Simulation summary

non-crystalline HfO2 with 6.7 surface OH groups per square nanometer, inhibitor layer of (3-aminopropyl)triethoxysilane (bound by APTES + H* → SiC7H18NO2* + C2H6O), 1.19 nm² surface unit cell
functional: ωB97M-V//r²SCAN+rVV10
remark: r2SCAN+rVV10 missed its lab check on layers' densities and losses; one patch of a glass that a learned potential made
saturation coverage (until sites run out or further molecules gain over 1.1 eV less than the first): 1.7 molecules per nm²

bare CoSi2(111), ending in a Si-Co-Si trilayer, reaction [C6H5N]H* + MoO2Cl2 → [C6H5N]MoOCl2(OH)* at a full inhibitor layer of aniline (bound by aniline → C6H6N* + H*; 3.6 per nm²), 1.10 nm² cell, gas at 10 Pa
functional: transition-state theory on optB88-vdW//r²SCAN+rVV10
remark: not checked against measurements; an unconfirmed saddle; the product can fall back, so it assumes a further step that takes 1 s; with estimated vibrations
log10 of the net rate per site in s⁻¹, ignoring competing reactions (250 °C): -11.8
log10 of the net rate per site in s⁻¹, ignoring competing reactions (400 °C): -12.3
log10 of the net rate per site in s⁻¹, ignoring competing reactions (550 °C): -12.7

methylated a-SiO2 (SiOCH model) with 2.8 Si-CH3 and 1.4 OH per nm², reaction Ru(tmm)(CO)3 → Ru(tmm)(CO)2* + CO (Ru(tmm)(CO)3 = tricarbonyl(trimethylenemethane)ruthenium) at a full inhibitor layer of bis(dimethylamino)dimethylsilane (bound by SiMe2(NMe2)2 + H* → SiC4H12N* + C2H7N; 0.7 per nm²), 1.45 nm² supercell, gas pressure 10 Pa
functional: transition-state theory on ωB97M-V//r²SCAN+rVV10
remark: not checked against measurements; a spectator ligand has slipped on or left its metal; from a constrained structure, not a true saddle; one patch of a glass that a learned potential made; the constraint may raise the top; the slab may have a lower form; the true top may be higher; with estimated vibrations
log10 of the net rate per site in s⁻¹, ignoring competing reactions (150 °C): -20.3
log10 of the net rate per site in s⁻¹, ignoring competing reactions (250 °C): -16.5
log10 of the net rate per site in s⁻¹, ignoring competing reactions (350 °C): -13.9

pristine TiN(100), reaction C2F3O2* → C2F3O* + O* at a full inhibitor layer of CF3COOH (bound by CF3COOH → C2O2F3* + ½ H2; 5.6 per nm²), 1.78 nm² surface unit cell
functional: transition-state theory on r²SCAN+rVV10
remark: this method missed its lab check on layers' densities and losses; with estimated vibrations
log10 of the prefactor of the forward reaction in s⁻¹ (250 °C): 13.2
log10 of the rate constant of the forward reaction in s⁻¹ (250 °C): -11.7

non-crystalline Al2O3 with 7.2 surface OH groups per square nanometer, MoO2Cl2 adsorbed on a full inhibitor layer of (dimethylamino)dimethyl(octyl)silane (bound by SiMe2(nOct)(NMe2) + H* → SiC10H23* + C2H7N; 2.7 per nm²), 1.11 nm² surface unit cell
functional: r²SCAN+rVV10
remark: not checked against measurements; one patch of a glass that a learned potential made; the slab has a lower form
molecular adsorption energy (negative if bound): -0.63 eV

native-oxide model for ruthenium consisting of a disordered RuO2 layer on Ru(0001) with 3.8 OH per square nanometre, H2 adsorbed on a full inhibitor layer of butanethiol (bound by BuSH + OH* → C4H9S* + H2O; 3.8 per nm²), 1.57 nm² supercell, gas pressure 10 Pa
functional: transition-state theory on rev-vdW-DF2//r²SCAN+rVV10
remark: r2SCAN+rVV10 missed its lab check on layers' densities and losses; a structure isn't fully relaxed; its electronic state is in doubt; one patch of a glass that a learned potential made
log10 of the equilibrium fractional coverage by the intact molecule, ignoring reactions (250 °C): -9.0

bare ruthenium(10-10), reaction MoO2Cl2 → MoO2Cl* + Cl* at a full inhibitor layer of (dimethylamino)trimethylsilane (bound by SiMe3(NMe2) → SiC5H14N* + ½ H2; 2.2 per nm²), 0.92 nm² supercell, gas pressure 10 Pa
functional: transition-state theory on rev-vdW-DF2//r²SCAN+rVV10
remark: not checked against measurements; its electronic state is in doubt; r2SCAN+rVV10's magnetism here may be an artefact; the product can fall back, so it assumes a further step that takes 1 s; with estimated vibrations
log10 of the net rate per site in s⁻¹, ignoring competing reactions (250 °C): 0.6
log10 of the net rate per site in s⁻¹, ignoring competing reactions (400 °C): 0.5
log10 of the net rate per site in s⁻¹, ignoring competing reactions (550 °C): 0.4

bare tungsten(110), reaction HfCl4 → HfCl3* + Cl* at a full inhibitor layer of (3-aminopropyl)triethoxysilane (bound by APTES → SiC7H18NO2* + C2H5O*; 1.3 per nm²), 1.48 nm² supercell, gas pressure 10 Pa
functional: transition-state theory on optB88-vdW//r²SCAN+rVV10
remark: not checked against measurements; from a constrained structure, not a true saddle; the inhibitors move aside, over an unknown barrier; the product can fall back, so it assumes a further step that takes 1 s; the reference layer relaxed to a lower form; the top may be a constrained point on the way into the layer; with estimated vibrations
log10 of the net rate per site in s⁻¹, ignoring competing reactions (150 °C): -2.8
log10 of the net rate per site in s⁻¹, ignoring competing reactions (250 °C): -3.0
log10 of the net rate per site in s⁻¹, ignoring competing reactions (350 °C): -4.6

bare copper(111), reaction MoO2(acac)2 → C10H13MoO6* + H* (by C-H scission; MoO2(acac)2 = bis(acetylacetonato)dioxomolybdenum), 1.48 nm² supercell, gas pressure 10 Pa
functional: transition-state theory on rev-vdW-DF2//r²SCAN+rVV10
remark: this method missed its lab check on sticking probabilities; from a constrained structure, not a true saddle; with estimated vibrations
Arrhenius activation energy of the reaction from the adsorbed state (250 °C): 0.80 eV
log10 of the rate constant of the reaction from the adsorbed state in s⁻¹ (250 °C): 3.7
log10 of the reverse rate constant in s⁻¹ (250 °C): 6.2
log10 of the reaction probability per collision (250 °C): -2.8

bare (010) surface plane of NiSi (Pnma indexing, shortest cell edge along b), MoCl5 adsorbed on a full inhibitor layer of butanethiol (bound by BuSH → C4H9S* + H*; 4.4 per nm²), 1.13 nm² surface unit cell
functional: transition-state theory on rev-vdW-DF2//r²SCAN+rVV10
remark: not checked against measurements; each molecule is taken to wait as the bound ion; the adsorbed precursor is ionized, so this holds only at about one per cell; the slab has a lower form; with estimated vibrations
Arrhenius activation energy of molecular desorption (400 °C): 1.16 eV
log10 of the rate constant of molecular desorption in s⁻¹ (250 °C): 5.6
log10 of the rate constant of molecular desorption in s⁻¹ (400 °C): 8.2
log10 of the rate constant of molecular desorption in s⁻¹ (550 °C): 9.7

Ge(100)-(2×1), with one H on each dimer atom, reaction Ge-H* + SnCl4 → Ge-SnCl3* + HCl, 1.28 nm² cell
functional: HSE06-D3(BJ)//r²SCAN+rVV10
remark: not checked against measurements
reaction energy (from the separated reactants to the adsorbed products): -1.07 eV
desorption energy of the gaseous product: 0.22 eV

(0001) facet of wurtzite-type ZnO bearing 5.6 bridging hydroxyl (OH) groups per square nanometer, reaction [C6H6N]* + MoO2Cl2 → Cl* + [C6H6N]MoO2Cl at a full inhibitor layer of aniline (bound by aniline + OH* → C6H6N* + H2O; 4.9 per nm²), less one molecule per cell,, 1.44 nm² supercell, gas pressure 10 Pa
functional: transition-state theory on r²SCAN+rVV10
remark: not checked against measurements; an unconfirmed saddle; the polar slab has an unscreened field; with estimated vibrations
Arrhenius activation energy of the reaction from the adsorbed state (400 °C): 0.11 eV
log10 of the prefactor of the reaction from the adsorbed state in s⁻¹ (400 °C): 13.2
log10 of the rate constant of the reaction from the adsorbed state in s⁻¹ (400 °C): 12.4
log10 of the reverse rate constant in s⁻¹ (400 °C): 12.6
log10 of the reaction probability per collision (400 °C): -2.0

amorphous MoO3 with 4.1 OH per nm² (a model of molybdenum's native oxide), reaction C4H12NOSi* + H* → C4H13NOSi at a full inhibitor layer of bis(dimethylamino)dimethylsilane (bound by SiMe2(NMe2)2 + H* → SiC4H12N* + C2H7N; 2.0 per nm²), 1.46 nm² cell
functional: transition-state theory on r²SCAN+rVV10
remark: this method missed its lab check on layers' densities and losses; one patch of a glass that a learned potential made
Arrhenius activation energy of the forward reaction (250 °C): 1.56 eV
log10 of the prefactor of the forward reaction in s⁻¹ (250 °C): 13.3
log10 of the rate constant of the forward reaction in s⁻¹ (250 °C): -1.7

hydroxylated monoclinic ZrO2(-111) facet bearing 4.5 bridging OH groups per square nanometer, reaction Ru(acac)3 → Ru(acac)2* + acac* (Ru(acac)3 = tris(acetylacetonato)ruthenium), 1.33 nm² supercell, gas pressure 10 Pa
functional: transition-state theory on rev-vdW-DF2//r²SCAN+rVV10
remark: this method missed its lab check on sticking probabilities; a lower, reacted state exists; the product can fall back, so it assumes a further step that takes 1 s; with estimated vibrations
log10 of the net rate per site in s⁻¹, ignoring competing reactions (150 °C): -5.1
log10 of the net rate per site in s⁻¹, ignoring competing reactions (250 °C): -5.2
log10 of the net rate per site in s⁻¹, ignoring competing reactions (350 °C): -6.8
log10 of the net rate per site in s⁻¹, ignoring competing reactions (450 °C): -8.4

bare β-Mo2N(001), reaction Hf(NMe2)4 → C8H23HfN4* + H* (by C-H scission, on the surface's metal atoms; Hf(NMe2)4 = tetrakis(dimethylamido)hafnium), 1.44 nm² cell, gas at 10 Pa
functional: transition-state theory on optB88-vdW//r²SCAN+rVV10
remark: r2SCAN+rVV10 missed its lab check on sticking probabilities; its electronic state is in doubt; r2SCAN+rVV10's magnetism here may be an artefact; the slab has a lower form
Arrhenius activation energy of the reaction from the adsorbed state (250 °C): 0.51 eV
log10 of the rate constant of the reaction from the adsorbed state in s⁻¹ (250 °C): 7.9
log10 of the reverse rate constant in s⁻¹ (250 °C): 5.0
log10 of the reaction probability per collision (250 °C): 0.0

amorphous WO3 with 4.1 OH per nm² (a model of tungsten's native oxide), carrying the product of O-H* + Ru(cymene)(chd) → O-Ru(chd)(cymene·H)*, H2 adsorbed, 1.46 nm² surface unit cell
functional: r²SCAN+rVV10
remark: not checked against measurements; one patch of a glass that a learned potential made
molecular adsorption energy (negative if bound): -0.06 eV

β-Si3N4(0001) with 6.0 Si-H and 6.0 NH per nm², reaction N-H* + HfCp(NMe2)3 → N-Hf(C5H5)(NMe2)2* + HNMe2 (HfCp(NMe2)3 = (cyclopentadienyl)tris(dimethylamido)hafnium), 1.50 nm² cell
functional: rev-vdW-DF2//r²SCAN+rVV10
remark: not checked against measurements; the gaseous product is hardly bound there
reaction energy (from the separated reactants to the adsorbed products): 0.63 eV

bare iridium(111), reaction MoCl5 → MoCl4* + Cl* at a full inhibitor layer of aniline (bound by aniline → aniline*; 1.3 per nm²), 1.59 nm² supercell, gas pressure 10 Pa
functional: transition-state theory on r²SCAN+rVV10
remark: not checked against measurements; with estimated vibrations
log10 of the prefactor of the reaction from the adsorbed state in s⁻¹ (400 °C): 13.2
log10 of the rate constant of the reaction from the adsorbed state in s⁻¹ (400 °C): 10.6

wurtzite CoO(0001) with 5.7 bridging OH per nm² (a model of cobalt's native oxide), reaction O-H* + Hf(NO3)4 → O-Hf(NO3)3* + HNO3, 1.40 nm² cell
functional: r²SCAN+rVV10
remark: this method missed its lab check on barriers; a lower path may exist; includes a rearrangement of the surface; the adsorbed molecule has a nearly broken bond
activation barrier (from the adsorbed state): 1.25 eV

Si0.5Ge0.5(100) with Si-OH and Ge-H on every dimer, zigzagging between the two sides of the row, inhibitor layer of butanethiol (bound by BuSH → C4H9S* + H*, opening a bond of the surface), inhibitor coverage 0.8 nm⁻² (molecules), 1.22 nm² cell
functional: r²SCAN+rVV10
remark: this layer may not form
mean length of the S-Si bonds to the surface: 2.13 Å
mean Bader charge of a molecule's largest adsorbed fragment: -0.71 e
change in the cell's dipole moment from the uninhibited surface (positive if its positive end points outward): 0.16 e Å

hydroxylated hexagonal La2O3(0001) (10.0 OH/nm²), reaction HfCl4 → HfCl3* + Cl* at a full inhibitor layer of butanethiol (bound by BuSH + OH* → C4H9S* + H2O; 5.8 per nm²), less one molecule per cell,, 1.20 nm² supercell, gas pressure 10 Pa
functional: transition-state theory on rev-vdW-DF2//r²SCAN+rVV10
remark: not checked against measurements; from a constrained structure, not a true saddle; other bonds change too; the inhibitors move aside, over an unknown barrier; the product can fall back, so it assumes a further step that takes 1 s; the slab has a lower form; the surface has many forms, and lower ones may exist; the top may be a constrained point on the way into the layer; with estimated vibrations
log10 of the net rate per site in s⁻¹, ignoring competing reactions (150 °C): -5.2
log10 of the net rate per site in s⁻¹, ignoring competing reactions (250 °C): -4.8
log10 of the net rate per site in s⁻¹, ignoring competing reactions (350 °C): -5.3

bare Mo(110), reaction Mo(CO)6 → Mo(CO)5* + CO* at a full inhibitor layer of butyltrihydroxysilane (bound by Si(nBu)(OH)3 → SiC4H11O3* + ½ H2; 5.2 per nm²), 1.54 nm² cell, gas at 10 Pa
functional: transition-state theory on r²SCAN+rVV10
remark: not checked against measurements; an inhibitor lifts off the surface, over an unknown barrier; from a constrained structure, not a true saddle; includes a rearrangement of the surface; other bonds change too; the inhibitors move aside, over an unknown barrier; the reference layer relaxed to a lower form; with estimated vibrations
log10 of the prefactor of the reaction from the adsorbed state in s⁻¹ (250 °C): 9.0
log10 of the rate constant of the reaction from the adsorbed state in s⁻¹ (250 °C): -54.6

pristine cubic TaN(100), distorted, reaction [C6H5N]H* + MoO2Cl2 → [C6H5N]MoO2Cl* + HCl at a full inhibitor layer of aniline (bound by aniline → C6H6N* + ½ H2; 3.9 per nm²), 1.54 nm² surface unit cell
functional: r²SCAN+rVV10
remark: not checked against measurements; from a constrained structure, not a true saddle; its electronic state is in doubt; the adsorbed precursor is ionized, so this holds only at about one per cell; the ideal slab's distortion is peculiar to this cell
activation barrier (from the adsorbed state): 2.75 eV

clean tetragonal W2N(001) with a β-Mo2N-type structure, tricarbonyl(trimethylenemethane)ruthenium adsorbed, 1.46 nm² surface unit cell
functional: transition-state theory on optB88-vdW//r²SCAN+rVV10
remark: not checked against measurements; its electronic state is in doubt; the adsorbed molecule has a nearly broken bond; the slab has a lower form
Arrhenius activation energy of molecular desorption (250 °C): 4.28 eV
log10 of the rate constant of molecular desorption in s⁻¹ (150 °C): -30.1
log10 of the rate constant of molecular desorption in s⁻¹ (250 °C): -20.4
log10 of the rate constant of molecular desorption in s⁻¹ (350 °C): -13.8
log10 of the rate constant of molecular desorption in s⁻¹ (450 °C): -9.0

bare cobalt(0001), reaction Co(CO)3(NO) → O* + C3CoNO3*, 0.84 nm² surface unit cell
functional: r²SCAN+rVV10
Bader charge of the reacting Co atom at the transition state: 0.25 e
Bader charge of the reacting N atom at the transition state: -0.69 e
Bader charge of the reacting O atom at the transition state: -0.73 e